Calculated properties

We ran RPBE on r²SCAN geometries on Sn on Pd's site in amorphous Pd80Si20 (mean over sites) (remark: not checked against measurements; a learned potential made the glass; some hops differ from the host atom's; sites were chosen for an easy hop of the host's atom) and found that its vacancy binding energy, E_b, with a neighbouring Pd vacancy (positive if attractive) is 0.23 eV. We ran harmonic transition-state theory on r²SCAN+rVV10//rev-vdW-DF2 on the reaction cyclo[CH(O)CH2CH2CHCHCH2CH2CH]* → cyclo[CCH(O)CH2CH2CHCHCH2CH2]* + H* on Rh(100) (remark: the same calculation in rev-vdW-DF2 missed its lab check on barriers) and found that its base-10 logarithm of the forward reaction rate constant in s⁻¹ at 200 °C is 13.0, its base-10 logarithm of the forward reaction rate constant in s⁻¹ at 300 °C is 13.1, its base-10 logarithm of the forward reaction rate constant in s⁻¹ at 400 °C is 13.1 and its log10 of the reverse rate constant in s⁻¹ at 300 °C, per site at unit coverages is 5.8. We ran a mean-field microkinetic model on optB88-vdW//rev-vdW-DF2 (worse than guessing on published processes) on thermal atomic layer deposition of Pt on Pt(111) from Pt(CH2CHCH2)2 and (CH3)3CNH2, with Pt(CH2CHCH2)2 dosed first (doses: 10 Pa for 2 s then 100 Pa for 10 s, with 5 s purges) (remark: this model missed its lab check; the precursor already loosens a ligand as it lands; the model has no sink for the precursor's carbon, so any that stays limits growth; no growth of Pt, with solid C favoured; that may be false, as this functional puts deposition too far uphill; a gap in growth may be false, as a full layer can jam in the model) and found that its net Pt atom uptake per ALD cycle at 200 °C is 0.0073 atoms/nm². When the (111) surface of MgAl2O4 (Fd-3m) (spinel structure, 18.7 Å slab, relaxed in the 1×1 cell, a corrugated cut whose sides interlock by 0.65 Å, with Mg outermost on one side and O on the other, on the side cut with O outermost, for the Mg atom 1.29 Å below the outermost atom) is calculated with r2SCAN (remark: may depend on the slab's thickness), the out-of-plane displacement Δz from the bulk site (positive outward) is 0.29 Å, the lateral displacement relative to the bulk-terminated position is 0.14 Å, the partial charge from Bader analysis is 1.70 e, the d_min(Mg-O) is 1.963 Å and the atomic moment μ_at is 0.00 μ_B. When the formation of W(SiCl2CH3)(CH3)5 from W(CH3)6 and SiCl2 via gas-phase insertion is calculated with PBE0-D3(BJ)//ωB97X-D3(BJ) (remark: the same calculation in ωB97M-V missed its lab check on transition metals' reaction enthalpies), the ΔH of reaction at 298 K is -244.0 kJ mol⁻¹. We ran r²SCAN+rVV10 on the etch step *Ga + *AsH2 + HF(g) → *Ga-F + AsH3(g) (HF turning AsH2 into AsH3; once the site has reacted with 2 HF) on pristine GaAs(110) (1.35 nm² slab model) (remark: charges from the smooth valence density) and found that its partial charge (Bader) on the reacting arsenic at the transition state is 0.34 e, its partial charge (Bader) on the reacting fluorine at the transition state is -0.73 e and its partial charge (Bader) on the reacting hydrogen at the transition state is 0.32 e. We ran HISS on near-interface V_Ge in a SiO2/Si0.75Ge0.25(001) stack (Si0.75Ge0.25 strained to the Si lattice) (at a depth of 6.1 Å in the Si0.75Ge0.25 from interface 2, with 1 Ge + 3 Si as nearest neighbors) (remark: one site in one model; a nearby site is lower; a lower state of another sort isn't counted; the same calculation in HSE06 missed its lab check) and found that its thermodynamic charge transition level ε(+1/0) referenced to the Si0.75Ge0.25 valence band maximum is 0.28 eV. When interstitial Hf in C-type Y2O3 (in the lowest-energy configuration along its migration path) is calculated with HSE06 (remark: not checked against measurements), the lowest eigenvalue of the elastic dipole tensor in charge state +2, with the Fermi level at the VBM (positive for lattice expansion) is 10.6 eV, the intermediate principal value of the force dipole tensor (elastic dipole, positive for dilation of the crystal) in the +2 charge state, E_F at the valence band top is 10.6 eV and the P_max(q = +2, E_F = E_VBM), largest eigenvalue of the elastic dipole tensor (positive = expansion) is 18.1 eV. When O2_ad → 2 O_ad on Ru(10-15) with a preadsorbed O layer of 8.9 atoms nm⁻² (lateral cell area: 1.35 nm²) is calculated with harmonic transition-state theory on rev-vdW-DF2 (remark: this method missed its lab check on clean surfaces' barriers; the layer rearranges into a higher form than its reference, and a lower one may exist; the search may have missed a lower arrangement of the layer), the log10 of the reverse rate constant in s⁻¹ at 300 °C, per site at unit coverages is -9.0. When a pair made of S at the N position and Li at the Ga position in wurtzite GaN (P63mc) (charge -1, atom: S with 1 Li at 2.22 Å and 3 Ga at 2.22 to 2.23 Å, part of the defect) is calculated with HSE06 ΔSCF on r²SCAN geometries (remark: such values missed their lab check, which had only other elements), the S 2p binding energy minus that of sulfur substituting for nitrogen in charge state +1 is -1.38 eV. When the first activated complex in the wet oxidation of the In-As bond of InAs cluster In(OH)2(H2O)-AsH2 by H2O2 in aqueous solution (no further explicit waters, etchant at 1 mol/L, multistep oxidation; at this point: As-O forms, O-O breaks and H transfer) is calculated with B3LYP-D4/C-PCM, the In–As(leaving group) distance is 2.605 Å and the magnitude of the imaginary frequency ν‡ is 514 1/cm. We ran LAK on r²SCAN geometries on an H atom (neighbours In at 1.88 Å (which has 4 O), In at 2.01 Å (5 O), In at 2.15 Å (5 O); nearest O at 2.45 and 2.54 Å) at an O vacancy with one H 3.5 Å away (charge 0; as H on metal; the missing O was bonded to 3 In; the metals nearest to the vacant site are In at 2.0 Å, In at 2.3 Å, In at 2.5 Å, In at 2.8 Å and Zn at 3.4 Å) in amorphous In-Ga-Zn-O (In:Ga:Zn = 5:1:6) (remark: a learned potential made the glass; it may ionize in a larger cell; this form is never the stable one in HSE06) and found that its site-projected s spin magnetisation (PAW sphere) is 0.005 electrons. We ran HSE06 on r²SCAN geometries on an O atom (bonded to 3 In; to 4 In without the defect; 3.02 Å from the defect) at an O vacancy holding one H (charge -1; as H on metal; the missing O was bonded to 3 In; nearest metals In at 1.9 Å, In at 2.0 Å, In at 3.4 Å, In at 3.5 Å and Zn at 3.5 Å) in amorphous In-Zn oxide (In:Zn = 5:1) (remark: such values missed their lab check; a learned potential made the glass; it may ionize in a larger cell; metals trap two of the electrons, and in HSE06 such forms are almost never as stable as charge +1) and found that its ¹⁷O quadrupole coupling C_Q (eQV_zz/h) is 5.35 MHz. When the reaction O-Cu(acac)* + N2H4 → O-Cu(NHNH2)* + Hacac (co-reactant's ligand exchange; following O-H* + Cu(acac)2 → O-Cu(acac)* + Hacac; the grafted Cu is bonded to one O of the surface) on α-cristobalite SiO2(101) with 4.9 single silanols per nm² (1.63 nm² cell) is calculated with r²SCAN+rVV10, the transition-state interatomic distance of the Cu–O bond broken in the reaction, larger of two values is 2.53 Å and the lower bound on the imaginary vibrational wavenumber of the transition state is 98 1/cm. We ran HSE06 on Zn on Al's site near the interface of amorphous Al2O3 on amorphous In3GaZn2O8 (1.3 Å into the amorphous Al2O3 from interface 1, at a site bonded to 4 O) (remark: one site in one model; a metastable level; includes a wider rearrangement of the stack; involves a charge at which the stack's own anions bond to each other; this method missed its lab check; includes rebonding) and found that its mass-weighted displacement ΔQ between charge states +1 and 0 is 12.7 amu^½ Å. We ran r2SCAN on a Ga atom (bonded to 4 O; 4.00 Å from the defect) at an O vacancy holding one H (charge -1; as H on metal; the missing O was bonded to 3 Ga and 1 Zn; nearest metals Ga at 1.5 Å, Ga at 1.8 Å, Zn at 2.2 Å, Ga at 2.4 Å and Zn at 3.4 Å) in amorphous In-Ga-Zn-O (In:Ga:Zn = 1:4:1) (remark: such values missed their lab check; a learned potential made the glass; it may ionize in a larger cell; metals trap two of the electrons, and in HSE06 such forms are almost never as stable as charge +1) and found that its quadrupole interaction constant C_Q of the ⁷¹Ga nucleus is 18.8 MHz and its electric field gradient asymmetry parameter is 0.60. We ran TASK on nitrogen on the oxygen site near the interface of a-SiO2 on a-InGaZnO4 (1.3 Å deep in the a-InGaZnO4 layer measured from interface 1, bonded to 1 Ga and 2 In) (remark: one site in one model; a metastable level in HSE06; includes a wider rearrangement of the stack; not converged with the cell's size; an unsure charge correction; the same calculation in HSE06 missed its lab check) and found that its thermodynamic charge-state transition energy (+4/+3) measured from the valence band top of amorphous InGaZnO4 is 1.46 eV. When the reactant complex of the gas-phase abstraction Ta((CH3)3CN)(N(CH3)2)3 + CH3 → Ta((CH3)3CN)(CH3NCH2)(N(CH3)2)2 + CH4 (doublet) is calculated with PBE0-D3(BJ)//ωB97X-D3(BJ) (remark: not checked against measurements), the enthalpy minus the summed enthalpies of the isolated reactants, all at 298 K is -5.0 kJ mol⁻¹. We ran TASK on r²SCAN+rVV10 geometries on a metal-ferroelectric-metal stack of (001)-oriented Pca2_1 Hf0.5Zr0.5O2 and Si-terminated CoSi2(001) at zero bias (8 cation planes thick, ordered alloy, fluorite-type CoSi2 strained to fit the film, abrupt single-domain model, polarization counted from cubic fluorite, with 1 O added for each outermost cation at its top interface, polarized toward the top interface) (remark: the same calculation in HSE06 missed its lab check; the electrode is strained by up to 5.1%; an electrode reconstructed) and found that its Φ_n (P pointing away from the interface) is 1.78 eV, its conduction-band offset from the electrode Fermi level (P toward the interface) is 1.47 eV, its hole Schottky barrier height with polarization pointing away from the interface is 3.54 eV and its φ_Bp at the interface where P points from the film into the electrode is 3.85 eV. We ran rev-vdW-DF2//r²SCAN+rVV10 on initially clean NiAl(110) after adsorption of 13.0 S atoms per nm² (A = 0.92 nm² per surface cell) (remark: a rebuilt layer, which a real surface needn't reach; r2SCAN+rVV10 missed its lab check on level shifts; r2SCAN+rVV10's magnetism here may be an artefact) and found that its work function change relative to the unmodified surface is 0.63 eV. When the reaction of H3O⁺(aq) with the SiGe model cluster Si(GeH3)3-GeH3 that hydrolyzes the Si–Ge bond (adduct-free direct pathway, 1 M etchant, 3 added explicit waters) is calculated with ωB97M-V/C-PCM//B3LYP-D4 (remark: this method missed its lab check; probably too high, as the hydronium must stay beside the bond; ωB97M-V's barriers for Ge and SiGe are far above those from measured etch rates), the overall free-energy barrier ΔG‡ (25 °C, largest climb from the reactants or any earlier minimum) is 214.0 kJ mol⁻¹ and the log10 of the Eyring rate constant per bond (s⁻¹) at 25 °C and 1 M etchant is -24.7. When wurtzite Al0.75Sc0.25N co-doped with Mg (8.33% of cation sites) and Ti (8.33% of cation sites) (fully relaxed Al28Sc12Ti4Mg4N48 supercell, one special quasi-random structure) is calculated with HSE06 on r²SCAN+rVV10 geometries (remark: this method missed its lab check), the calculated E_gap (counting any defect levels) is 3.10 eV. We ran HSE06+D3(BJ) on an O dangling bond (backed by two Hf) with Cl in place of the O near the interface of amorphous HfO2 on monolayer WS2 (1.2 Å into the a-HfO2 from interface 1) (remark: one site in one model) and found that its integrated spin density in charge state 0 is 0.00 μ_B, its d_min of the Cl atom (bond to Hf, q = 0) is 2.511 Å and its atomic charge of Cl in the intrinsic atomic orbital basis, charge state 0 is -0.33 e. We ran rev-vdW-DF2//r²SCAN+rVV10 on NH2 on AlN(10-10) capped by one F per surface Al and one H per surface N (adsorbed without dissociation, 1.08/nm²) (remark: not checked against measurements) and found that its ΔE_ads (negative means binding) is -0.53 eV.